DFT-LDA gives Se-site I in Cd5Se2Te3 (Cm, #8) (1 in every 6 substituted) (remark: doubtful: it includes the strain energy of another functional's geometry) a substitution energy of 0.6 eV. r²SCAN gives the (10-10) facet of MgPtSn (P-62m, #189) (4.3 Å slab) an avg. NN distance rNN of 2.668 angstrom, a slab thickness between the outermost nuclei of 3.657 angstrom and a smallest interatomic separation of 2.659 angstrom. r²SCAN predicts that B2PSb (R3m) has a calculated bandgap energy of 0.5 eV. r²SCAN predicts that the (010) surface of Sr2Ag2In (C2/c) (12.2 Å film) has a surface energy γ of 0.7 J/m^2. DFT-LDA predicts that the (110) facet of HfZrO4 (I41/amd, #141) (5.3 Å slab) has an ionization energy of 4.4 eV. r2SCAN+SOC gives a neutral vacancy on the Rh sublattice (5-fold site) in Sr2Rh3PdGe4 (P-4m2, #115) (30 atoms/cell) a density of electronic states g(E) within roughly 0.4 eV on either side of the Fermi level of 0.568 states/eV per atom. r2SCAN+SOC gives Ba6PdN (R-3, #148) a density of electronic states g(E) within roughly 0.4 eV on either side of the Fermi level of 0.933 states/eV per atom. GGA-PBEsol predicts that the (001) facet of SnS (P4/nmm, #129) (23.0 Å slab) (remark: doubtful: the reference from which the result counts may be unsound) has a surface energy γ of 0.2 J/m^2.